Calculated properties

Compound; Case; Theory; Remark; Result
SiI3N(CH3)2 adsorbed on Si-terminated C49-TiSi2(021) (axes a < c < b); -; RPBE//rev-vdW-DF2; "the same calculation in rev-vdW-DF2 missed its lab check; some starts fell apart, so it may be short-lived"; "E_ad (negative = bound) 0.58 eV; formation energy against CH4(g), NH3(g), SiH4(g), HI(g) and H2(g) 0.80 eV"
N2H4 on fluorinated monoclinic HfO2(001) with F_br at 7.6 nm⁻²; molecular adsorption, coverage 0.95 nm⁻²; rev-vdW-DF2//r2SCAN+rVV10; "not checked against measurements; one of several forms of this termination; the surface is metastable, as it has a lower form"; energy of adsorption, negative when adsorption is favorable -1.93 eV
NH3 adsorbate on NH2-modified α-cristobalite SiO2(101) (NH2: 4.9 nm⁻²); molecular adsorption, coverage 0.61 nm⁻²; RPA@PBEsol//r2SCAN+rVV10; "not checked against measurements; the surface is metastable, as it has a lower form"; energy of adsorption, negative when adsorption is favorable -0.31 eV
H2O adsorbed on Rh(111) with an O precoverage of 7.9 nm⁻²; 1.01 nm² surface supercell; r2SCAN+rVV10//rev-vdW-DF2; "the same calculation in rev-vdW-DF2 missed its lab check on clean surfaces; the layer rearranges into a higher form than its reference, and a lower one may exist; the search may have missed a lower arrangement of the layer; the slab's lower magnetic state isn't used"; "E_ad (negative = bound) -0.60 eV; adsorption energy relative to that on the clean surface (positive = destabilized) 0.05 eV"
HF adsorbed on Mo(110) with an O precoverage of 6.2 nm⁻²; 1.12 nm² surface supercell; RPBE//rev-vdW-DF2; the same calculation in rev-vdW-DF2 missed its lab check on clean surfaces; "E_ad (negative = bound) -0.04 eV; adsorption energy relative to that on the clean surface (positive = destabilized) 0.01 eV"
BMe3 adsorbed on bare anatase TiO2(101); molecular adsorption, coverage 0.86 nm⁻²; r2SCAN+rVV10; not checked against measurements; energy of adsorption, negative when adsorption is favorable -0.64 eV
adsorbed C2H4 on the Al-terminated (100) surface of RuAl at a preadsorbed Al coverage of 9.3 atoms nm⁻²; 1.07 nm² surface supercell; r2SCAN+rVV10//rev-vdW-DF2; the same calculation in rev-vdW-DF2 missed its lab check on clean surfaces; "E_ad (negative = bound) -1.21 eV; adsorption energy relative to that on the clean surface (positive = destabilized) -0.40 eV"
HF adsorbed on β-Si3N4(0001) with 6.0 NH2 and 6.0 NH per nm²; coverage 0.67 per nm², intact; CCSD(T)-corrected RPA+rSE//r2SCAN+rVV10; not checked against measurements; energy of adsorption, negative when adsorption is favorable -0.63 eV
Al(NMe2)3 adsorbed on Ru(0001), with a full layer of H in fcc hollows; coverage 0.99 per nm², intact; vdW-DF2; "not checked against measurements; counts from the monomer, though the vapour can be largely dimers; a bond of the surface opens"; energy of adsorption, negative when adsorption is favorable -0.84 eV
HfCp(NMe2)3 adsorbed on a free sheet of graphene; molecular adsorption, coverage 0.77 nm⁻²; rev-vdW-DF2//r2SCAN+rVV10; not checked against measurements; energy of adsorption, negative when adsorption is favorable -0.64 eV
Cl adatom on the Si-terminated (10-12) surface of NbSi2; -; RPBE//rev-vdW-DF2; the same calculation in rev-vdW-DF2 missed its lab check; "E_ad (negative = bound) -3.22 eV; E_f (vs. HCl(g), H2(g)) -1.02 eV"
EtSH adsorbed on Si(110), with one H on each top Si atom; molecular adsorption, coverage 0.80 nm⁻²; ωB97M-V//r2SCAN+rVV10; not checked against measurements; energy of adsorption, negative when adsorption is favorable -0.34 eV
atomic N adsorbed on bare Ni(111); coverage 1.20 per nm²; vdW-DF2; the same calculation in r2SCAN+rVV10 missed its lab check; "energy of adsorption, negative when adsorption is favorable -4.95 eV; ΔE_ads relative to ½ N2(g) 0.17 eV"
TiF3 adsorbed on Al-terminated γ-TiAl(110); -; RPBE//rev-vdW-DF2; "the same calculation in rev-vdW-DF2 missed its lab check; may include the slab's own magnetism"; "E_ad (negative = bound) -1.83 eV; formation energy w.r.t. Ti(s) + HF(g) + H2(g) -5.20 eV"
ZnMe2 adsorbed on bare Ge(100), with buckled dimers (p(2×2)); molecular adsorption, coverage 0.78 nm⁻²; HSE06-D3//r2SCAN+rVV10; "the same calculation in r2SCAN+rVV10 missed its lab check; at best metastable, as a reacted form is lower in r2SCAN+rVV10"; energy of adsorption, negative when adsorption is favorable -0.82 eV
adsorbed HF on silicon-terminated MoSi2(10-11) (hexagonal polymorph); -; r2SCAN+rVV10//rev-vdW-DF2; the same calculation in rev-vdW-DF2 missed its lab check; E_ad (negative = bound) -0.26 eV